According to SevenNet-l3i5 (machine-learned potential), NaCl-type SmO (pressure: 6 GPa) (remark: without LO-TO splitting) has a highest optical phonon frequency at Γ of 301 cm-1.

According to GGA-PBEsol, ordered Sn0.5Si0.5O2 (space group Cmmm) (-1.6% uniaxial deformation along [100]) (remark: without LO-TO splitting) has a highest optical phonon frequency at Γ of 843 cm-1.

According to GGA-PBE, TiSiC2 (space group P63mc) (+1.5% uniaxial strain along [0001]) (remark: without LO-TO splitting) has a highest optical phonon frequency at Γ of 765 cm-1.

According to AM05, VFeP (space group F-43m) (remark: without LO-TO splitting) has a highest optical phonon frequency at Γ of 379 cm-1.

At the GGA-PBE level, ZrSe2 (space group Fm-3m) (remark: without LO-TO splitting) shows a highest optical phonon frequency at Γ of 150 cm-1.

At the GGA-PBE level, CaMgNH (space group I41md) (remark: without LO-TO splitting) shows a highest optical phonon frequency at Γ of 1050 cm-1.

According to PET-OMat-S (machine-learned potential), cubic CsO4Cl (remark: without LO-TO splitting) has a highest optical phonon frequency at Γ of 1011 cm-1.

According to PET-OMat-S (machine-learned potential), PbFe2ZrO6 (space group R3) (remark: without LO-TO splitting) has a highest optical phonon frequency at Γ of 621 cm-1.

At the PBE+D3(BJ) level, AuSbS2 (space group P4mm) (+2.4% uniaxial deformation along [110]) (remark: without LO-TO splitting) shows a highest optical phonon frequency at Γ of 311 cm-1.

At the r²SCAN level, SrAg2O2 (space group I41/amd) (remark: without LO-TO splitting) shows a highest optical phonon frequency at Γ of 538 cm-1.

According to SevenNet-l3i5 (machine-learned potential), ordered CdS0.5Se0.5 (space group P3m1) (remark: without LO-TO splitting) has a highest optical phonon frequency at Γ of 243 cm-1.

In experiments on unstrained HfO2 (monoclinic, P21/c), the highest zone-centre phonon is 774 cm⁻¹ (highest Raman-active mode, Raman spectroscopy). According to DFT-LDA, rutile HfO2 (ε_biax = +3% in the (001) plane, all other strains zero) (remark: without LO-TO splitting) has a highest optical phonon frequency at Γ of 748 cm-1.